ordered PdIn0.25Ga0.75 (R3) was studied in DFT-r2SCAN, where its elastic constant (C11) equals 198 GPa, its elastic constant (C12) equals 106 GPa, its elastic constant (C13) equals 109 GPa, its elastic constant (C33) equals 188 GPa, its elastic constant (C44) equals 52.8 GPa and its elastic constant (C14) equals -1.8 GPa.

Within r2SCAN+rVV10, C4H10CdCl4F6N2 (C2/c) is found to have an elastic constant (C46) of -1.2 GPa.

Within DFT-r2SCAN, Cu2MnSbS4 (I-42m) is found to have an elastic constant (C11) of 83.6 GPa, an elastic constant (C12) of 61.6 GPa, an elastic constant (C13) of 56.4 GPa, an elastic constant (C33) of 80.4 GPa, an elastic constant (C44) of 2.1 GPa and an elastic constant (C66) of 11.5 GPa.

Mg4W2O9 (C2/c) was studied in r2SCAN+U, where its elastic constant (C11) equals 261 GPa, its elastic constant (C12) equals 125 GPa, its elastic constant (C13) equals 93.8 GPa, its elastic constant (C22) equals 292 GPa, its elastic constant (C23) equals 90.2 GPa and its elastic constant (C33) equals 254 GPa.

Within DFT-r2SCAN, La3RhGa3Ge2 (P-62m) is found to have an elastic constant (C11) of 99.3 GPa, an elastic constant (C12) of 51.8 GPa, an elastic constant (C13) of 52.5 GPa, an elastic constant (C33) of 156 GPa and an elastic constant (C44) of 62.2 GPa.

MgHgSn2P4 (I-4) was studied in r2SCAN+rVV10, where its elastic constant (C11) equals 92.2 GPa, its elastic constant (C12) equals 53.9 GPa, its elastic constant (C13) equals 54.0 GPa, its elastic constant (C33) equals 90.3 GPa, its elastic constant (C44) equals 41.5 GPa and its elastic constant (C66) equals 41.0 GPa.

La3Ga4Al7 (C2/m) was studied in DFT-r2SCAN, where its elastic constant (C44) equals 66.1 GPa, its elastic constant (C55) equals 41.5 GPa, its elastic constant (C66) equals 62.0 GPa, its elastic constant (C15) equals -7.6 GPa, its elastic constant (C25) equals -0.3 GPa and its elastic constant (C35) equals 8.5 GPa.

Zn3Al (C2/m) was studied in DFT-r2SCAN, where its elastic constant (C44) equals 17.9 GPa, its elastic constant (C55) equals 31.9 GPa, its elastic constant (C66) equals 48.1 GPa, its elastic constant (C15) equals -15.9 GPa, its elastic constant (C25) equals -16.7 GPa and its elastic constant (C35) equals 23.9 GPa.

Within DFT-r2SCAN, MgAl6O10 (Cm) is found to have an elastic constant (C11) of 387 GPa, an elastic constant (C12) of 131 GPa, an elastic constant (C13) of 97.8 GPa, an elastic constant (C22) of 405 GPa, an elastic constant (C23) of 99.8 GPa and an elastic constant (C33) of 395 GPa.

Within r2SCAN+U, Zn4CoO5 (P3m1) is found to have an elastic constant (C11) of 207 GPa, an elastic constant (C12) of 128 GPa, an elastic constant (C13) of 113 GPa, an elastic constant (C33) of 218 GPa, an elastic constant (C44) of 36.1 GPa and an elastic constant (C14) of -0.9 GPa.

Within DFT-r2SCAN, Y3Ag2Al4 (C2/m) is found to have an elastic constant (C46) of -2.0 GPa.

Within r2SCAN+rVV10, Sr6TeSe5 (C2/m) is found to have an elastic constant (C46) of 11.4 GPa.

La3Pd3Sb4 (I-43d) was studied in r2SCAN+rVV10, where its elastic constant (C11) equals 110 GPa, its elastic constant (C12) equals 63.1 GPa and its elastic constant (C44) equals 21.4 GPa.

Within r2SCAN+rVV10, C13H16BNO2 (C2/c) is found to have an elastic constant (C11) of 14.9 GPa, an elastic constant (C12) of 4.1 GPa, an elastic constant (C13) of 7.0 GPa, an elastic constant (C22) of 28.4 GPa, an elastic constant (C23) of 2.3 GPa and an elastic constant (C33) of 10.3 GPa.

CsTmCdTe3 (Cmcm) was studied in r2SCAN+rVV10, where its elastic constant (C11) equals 53.5 GPa, its elastic constant (C12) equals 13.5 GPa, its elastic constant (C13) equals 10.8 GPa, its elastic constant (C22) equals 28.1 GPa, its elastic constant (C23) equals 9.8 GPa and its elastic constant (C33) equals 67.2 GPa.

La2MgFe2 (Cmmm) was studied in DFT-r2SCAN, where its elastic constant (C44) equals 24.8 GPa, its elastic constant (C55) equals 31.1 GPa and its elastic constant (C66) equals 30.3 GPa.